LDA predicts that SnPtS4 [P3m1] has a calculated minimum vertical band gap of 1.240 eV.
HSE06@PBE predicts that cubic Sr₂ZnMoO₆ (at 2 GPa) has a calculated minimum vertical band gap of 4.237 eV.
r²SCAN gives Sc₃InN₄ [P2₁/m] (+1.5% uniaxial strain along [100]) a calculated minimum vertical band gap of 1.272 eV.
PBEsol predicts that Ba₂YCu₅S₆ [C2/m] (+1.5% biaxial strain in the (100) plane) has a calculated minimum vertical band gap of 1.127 eV.
HSE06@PBE gives a two-dimensional structure of Ge₄SSeTe₂ (+1.6% biaxial strain in its plane) a calculated minimum vertical band gap of 1.252 eV.
SCAN predicts that PbZrTe₃ [P4mm] has a calculated minimum vertical band gap of 0.692 eV.
PBE gives CdZn₂Te₃ [C222₁] (+1.5% biaxial strain in the (100) plane) a calculated minimum vertical band gap of 0.747 eV.
HSE06@PBE gives SnZnO2 [P4mm] (at 0.5 GPa) a calculated minimum vertical band gap of 2.348 eV.
HSE06@PBE gives TaNbO₅ [I4mm] (at 8 GPa) a calculated minimum vertical band gap of 3.313 eV.
HSE06 predicts that Cd₃BeS₂Se₂ [P3m1] has a calculated minimum vertical band gap of 1.981 eV.
PBEsol predicts that Zn₂HfGeO₆ [R3] has a calculated minimum vertical band gap of 3.030 eV.
PBEsol predicts that indium phosphide (-4.5% biaxial strain in the (001) plane) has a calculated minimum vertical band gap of 0.585 eV. In experiments on unstrained InP (F-43m), the band gap is 1.35 eV (300 K).
HSE06 gives Ga₂AlAs₃ [P3m1] a calculated minimum vertical band gap of 1.682 eV.
HSE06 predicts that TiSi₃O₈ [P3] (at 1.5 GPa) has a calculated minimum vertical band gap of 6.245 eV.
PBE gives corundum-type gallium oxide a calculated minimum vertical band gap of 2.880 eV. In experiments on Ga2O3 (R-3c), the smallest direct gap is 5.3 eV (α (corundum)).
GLLB-SC predicts that a two-dimensional structure of indium oxychloride (+2.4% biaxial strain in its plane) has a calculated minimum vertical band gap of 4.758 eV.
PBEsol predicts that TiGeO₄ [P4̄2₁m] has a calculated minimum vertical band gap of 1.456 eV.
GFN1-xTB (tight binding) predicts that a two-dimensional structure of WMoSe₄ has a calculated minimum vertical band gap of 1.642 eV.
HSE06 predicts that β-LaSc₃B₄O₁₂ [R32] (-3% uniaxial strain along [1-100]) has a calculated minimum vertical band gap of 6.591 eV.
PBE0 gives KAlTe₂ [I4/mcm] (+2% biaxial strain in the (001) plane) a calculated minimum vertical band gap of 3.165 eV.
HSE06 gives TiSnS₄ [P3̄m1] (+0.8% biaxial strain in the (0001) plane) a calculated minimum vertical band gap of 1.194 eV.
PBEsol gives Ga2AlP3 [P63mc] a calculated minimum vertical band gap of 1.533 eV.
PBEsol gives anti-K2NiF4-type Ca₄P₂O a calculated minimum vertical band gap of 1.378 eV.
vdW-DF-C09 predicts that MoSeTe [Pm] has a calculated minimum vertical band gap of 0.831 eV.